DFT results

| formula | space group | functional | remark | formation energy [eV per atom] |
|---|---|---|---|---|
| B4Al2P5As | Pmm2 | PBEsol | - | -0.22 |
| W6Mn6B | Fd-3m | PBE | - | -0.07 |
| Sc5InN6 | No. 12 | PET-OMAD-S (machine-learned potential) | - | -1.70 |
| Cr3Fe3Ir2 | No. 187 | LDA | - | -0.14 |
| yttrium orthoferrite (YFeO3) | No. 221 | r2SCAN | doubtful | -2.47 |
| PbZnTe2 | No. 156 | PET-OMat-S+D3(BJ) (machine-learned potential) | - | -0.24 |
| SrTi2SnO6 | P4/mmm | TPSS | doubtful: it includes the strain energy of another functional's geometry | -2.76 |
| PbSn5C6 | No. 156 | PBEsol | - | 0.86 |
| Ta3Nb4TiC4 | No. 156 | MACE-MPA-0 (machine-learned potential) | - | -0.58 |
| SnCdSSe | No. 160 | LDA | - | -0.46 |
| La4Mn3FeSi4 | No. 25 | PBEsol | - | -0.54 |
| ordered NbS1.5Se0.5 | No. 6 | PBE+D3(BJ) | - | -1.11 |